DFT results

| compound | case | method | remark | result |
|---|---|---|---|---|
| Pt(111)/wz-Al0.86B0.14N(0001)/Pt(111) heterostructure under short-circuit conditions | single-domain ordered-alloy slab with 8 cation planes, minority cations forming zigzag chains, fcc platinum strained to fit the slab, atomically abrupt interfaces | r2SCAN+rVV10 | not checked against measurements; an electrode reconstructed | P⊥(mid-film)/P⊥(bulk) 100 % |
| amorphous oxide of In and Ga in the atomic ratio 2:1 | In atom (bonded to 5 O; to 6 O without the defect; 2.62 Å from the defect) at an O vacancy holding one H (charge +1; as H on metal; the missing O was bonded to 1 In and 2 Ga; nearest metals Ga at 1.8 Å, Ga at 2.0 Å, In at 2.6 Å, In at 3.3 Å and In at 3.3 Å) | HSE06 on r2SCAN geometries | such values missed their lab check, which had only other elements; a learned potential made the glass | quadrupole coupling constant C_Q of ¹¹⁵In 174 MHz |